When the (100) facet of rutile O2Ru (6.7 Å thick layer) is calculated with LDA, the work function φ is 6.00 eV. As measured, O2Ru (P42/mnm) has a work function of 4.9 eV.
When the (010) facet of GaMnNi3 (space group C2/c) (12.9 Å thick layer) is calculated with r²SCAN, the work function φ is 4.23 eV.
We ran r2SCAN+rVV10 on substitutional antimony on the germanium site (Sb_Ge) (site 1 of 8) in ordered GeS0.125Se0.75Te0.125 (space group Pm) (1 out of 16) and found that its length of lattice vector a is 9.095 angstrom, its unit-cell parameter b is 3.812 angstrom, its c lattice constant is 11.08 angstrom, its doped-site bond distance d_avg, averaged over the 3 nearest neighbours is 2.795 angstrom and its change in average atomic volume is 0.370 %.
When the (110) facet of AuBiSr (space group F-43m) (10.0 Å thick layer) is calculated with LDA (remark: doubtful: the gap is so narrow that the bands may be crossed or inverted), the computed smallest valence-to-conduction band gap at the same k-point is 0.165 eV.
When a neutral O vacancy (site 3 of 3) in Ba2LaNbO6 (space group P21/c) (40-atom cell) is calculated with HSE06 (remark: doubtful: the moment doesn't fit the electron count, so bands are partly filled on this k-mesh), the computed maximum gap around the Fermi energy is 3.253 eV, the computed HOMO-LUMO gap is 0.000 eV, the net μ_spin per cell is 1 Bohr magnetons and the max. atomic spin moment ms is 0.069 Bohr magnetons.
We ran HSE06 on the (101) facet of Hg2S4Si (space group I-42m) (15.1 Å thick layer) and found that its CBM depth below vacuum is 4.39 eV.
We ran HSE06 on a neutral nitrogen monovacancy (V_N) in ordered Hf0.5Zr0.5N (space group P-6m2) (48-atom supercell) and found that its mean density of states in a window of roughly ±0.4 eV centred on EF is 0.227 states/eV per atom.
We ran PBEsol on the (110) surface of Sc3Rh2Al (space group P4/mmm) (6.8 Å film) and found that its surface energy is 1.65 J m-2.